DFT results

## the first transition state in the aqueous cleavage of the Si-N bond of Si(NH2)3-NH2 (a cluster model of silicon nitride) by H3PO4, no further explicit waters, etchant at 1 mol/L, associative path; at this point: Si-O forms and H transfer
B3LYP-D4/C-PCM results
length of the Si–N bond to the leaving group: 1.890 angstrom
absolute value of the imaginary frequency: 72 cm-1
r(Si–O, forming): 2.622 angstrom
∠(incoming group···central atom–leaving group): 169 deg

## third transition state in the aqueous cleavage of the Si-N bond of SiH(OH)2-NHSiH3 (a cluster model of silicon nitride) by HO2⁻ (keeping its O-O bond), 3 further explicit waters, etchant at 1 mol/L, associative path; at this point: Si-N breaks
B3LYP-D4/C-PCM results
length of the Si–N bond to the leaving group: 2.437 angstrom
absolute value of the imaginary frequency: 123 cm-1

## the product complex of the gas-phase silylation Ta(N(CH3)2)5 + Si2H6 → Ta(N(CH3)2)4(SiH3) + SiH3N(CH3)2, singlet
ωB97X-D3(BJ) results
r_Si–N (bond formed during the reaction): 1.72 angstrom
Mayer bond order (MBO) of the Si–N bond created during the reaction: 1.07

## the third transition state in the aqueous cleavage of the Si-N bond of Si(OSiH3)(NH2)2-NHSiH3 (a cluster model of silicon oxynitride) by H3PO4 with H3O⁺, 3 further explicit waters, etchant at 1 mol/L, its parts already together, associative path; at this point: H transfer
B3LYP-D4/C-PCM results
length of the Si–N bond to the leaving group: 1.770 angstrom
absolute value of the imaginary frequency: 760 cm-1